{"formula": "Zr₁₁Co₄Cu₉", "sg": "No. 65", "xc": "r2SCAN", "mean atoms-in-molecules (AIM) basin volume for Zr [Å^3]": 15.1, "mean atoms-in-molecules (AIM) basin volume for Co [Å^3]": 16.3, "mean atoms-in-molecules (AIM) basin volume for Cu [Å^3]": 18.2}
{"formula": "GaAsO₃", "sg": "No. 160", "xc": "HSE06", "calculated band gap [eV]": 4.4}